DFT results

Formula; Case; Functional; Remark; Result
amorphous In-Zn oxide (In:Zn = 1:2); "O atom (bonded to 1 In and 3 Zn; 3.94 Å from the defect) at interstitial H (charge -1; as a hydroxyl; nearest metals Zn at 2.5 Å, Zn at 2.5 Å, Zn at 2.6 Å, Zn at 2.6 Å and In at 2.7 Å)"; HSE06 on r2SCAN geometries; "such values missed their lab check; a learned potential made the glass; it may ionize in a larger cell; metals trap two of the electrons, and in HSE06 such forms are almost never as stable as charge +1; the sign means little, as η is near 1"; nuclear quadrupole coupling constant C_Q of ¹⁷O -2.44 MHz
amorphous In-Ga oxide (In:Ga = 1:1); O atom (bonded to 3 In and 1 Ga at 1.86 to 2.31 Å), defect-free, quenched sample 2; r2SCAN meta-GGA; "such values missed their lab check; a learned potential made the glass"; "nuclear quadrupole coupling constant C_Q of ¹⁷O -1.76 MHz; EFG tensor asymmetry 0.50"
non-crystalline In–Ga–Zn oxide with [In]:[Ga]:[Zn] = 1:1:2; "O atom (bonded to 1 In and 2 Ga; 3.42 Å from the defect) at an O vacancy (charge +2; the missing O was bonded to 1 In, 1 Ga and 2 Zn; nearest metals Zn at 2.4 Å, In at 2.4 Å, Zn at 2.6 Å, Ga at 2.8 Å and Ga at 3.6 Å)"; LAK on r2SCAN geometries; "such values missed their lab check; a learned potential made the glass; includes a lasting rearrangement of the glass"; nuclear quadrupole coupling constant C_Q of ¹⁷O 4.03 MHz
amorphous InGaZnO4 (cooled at 3 K/ps); O atom (bonded to 3 In and 1 Ga at 1.92 to 2.28 Å), defect-free, quenched sample 8; LAK on r2SCAN geometries; "such values missed their lab check; a learned potential made the glass"; nuclear quadrupole coupling constant C_Q of ¹⁷O -1.63 MHz
amorphous In-Ga-Zn oxide (In:Ga:Zn = 5:1:6); "O atom (bonded to 2 In and 2 Zn; 3.26 Å from the defect) at interstitial H (charge +1; as a hydroxyl; nearest metals Zn at 2.3 Å, Zn at 2.5 Å, In at 2.5 Å, In at 2.7 Å and In at 2.9 Å)"; LAK on r2SCAN geometries; "such values missed their lab check; a learned potential made the glass"; nuclear quadrupole coupling constant C_Q of ¹⁷O -1.76 MHz
amorphous In-Ga-Zn oxide (In:Ga:Zn = 4:1:1); "O atom (bonded to 3 In and 1 Zn; 2.98 Å from the defect) at an O vacancy (charge +2; the missing O was bonded to 2 In, 1 Ga and 1 Zn; nearest metals Ga at 2.3 Å, In at 2.3 Å, In at 2.5 Å, Zn at 2.7 Å and In at 3.6 Å)"; r2SCAN meta-GGA; "such values missed their lab check; a learned potential made the glass; includes a lasting rearrangement of the glass"; "nuclear quadrupole coupling constant C_Q of ¹⁷O 3.48 MHz; EFG tensor asymmetry 0.86"
non-crystalline In–Ga–Zn oxide with [In]:[Ga]:[Zn] = 3:1:1; "O atom (bonded to 4 In and 1 Ga; to 3 In and 1 Ga without the defect; 2.93 Å from the defect) at interstitial H (charge -1; as H on metal; nearest metals In at 1.8 Å, Ga at 1.8 Å, In at 3.1 Å, Ga at 3.1 Å and In at 3.4 Å)"; r2SCAN meta-GGA; "such values missed their lab check; a learned potential made the glass; usually not the lowest form at this charge"; "nuclear quadrupole coupling constant C_Q of ¹⁷O 0.78 MHz; EFG tensor asymmetry 0.73"
amorphous In-Ga-O with In:Ga = 3:1; "O atom (bonded to 1 In and 2 Ga; to 2 In and 1 Ga without the defect; 2.91 Å from the defect) at interstitial H (charge -1; as a hydroxyl; nearest metals In at 2.6 Å, In at 2.6 Å, In at 2.7 Å, Ga at 2.8 Å and Ga at 2.9 Å)"; HSE06 on r2SCAN geometries; "such values missed their lab check; a learned potential made the glass; it may ionize in a larger cell; metals trap two of the electrons, and in HSE06 such forms are almost never as stable as charge +1"; nuclear quadrupole coupling constant C_Q of ¹⁷O 5.24 MHz
non-crystalline In–Ga–Zn oxide with [In]:[Ga]:[Zn] = 3:1:2; "O atom (bonded to 1 In, 1 Ga and 2 Zn; 3.76 Å from the defect) at interstitial H (charge +1; as a hydroxyl; nearest metals Zn at 2.3 Å, Zn at 2.3 Å, In at 2.6 Å, In at 2.9 Å and In at 3.0 Å)"; HSE06 on r2SCAN geometries; "such values missed their lab check; a learned potential made the glass"; nuclear quadrupole coupling constant C_Q of ¹⁷O 3.96 MHz
non-crystalline In–Ga–Zn oxide with [In]:[Ga]:[Zn] = 4:2:3; "O atom (bonded to 1 In, 1 Ga and 2 Zn; 2.91 Å from the defect) at an O vacancy (charge 0; the missing O was bonded to 3 In; nearest metals In at 1.6 Å, In at 2.0 Å, In at 2.2 Å, Ga at 3.0 Å and Zn at 3.2 Å)"; r2SCAN meta-GGA; "such values missed their lab check; a learned potential made the glass"; "nuclear quadrupole coupling constant C_Q of ¹⁷O 3.02 MHz; EFG tensor asymmetry 0.47"
amorphous In-Ga-Zn oxide (In:Ga:Zn = 5:1:3); "O atom (bonded to 2 In and 2 Zn; 2.83 Å from the defect) at an O vacancy (charge 0; the missing O was bonded to 3 In and 1 Ga; nearest metals In at 2.0 Å, In at 2.1 Å, In at 2.3 Å, Ga at 2.6 Å and In at 3.5 Å)"; r2SCAN meta-GGA; "such values missed their lab check; a learned potential made the glass; it may ionize in a larger cell"; "nuclear quadrupole coupling constant C_Q of ¹⁷O 1.81 MHz; EFG tensor asymmetry 0.40"
non-crystalline In–Ga–Zn oxide with [In]:[Ga]:[Zn] = 2:2:1; O atom (bonded to 1 Ga and 3 Zn at 1.84 to 2.03 Å), quenched sample no. 4, free of defects; r2SCAN meta-GGA; "such values missed their lab check; a learned potential made the glass"; "nuclear quadrupole coupling constant C_Q of ¹⁷O -2.32 MHz; EFG tensor asymmetry 0.58"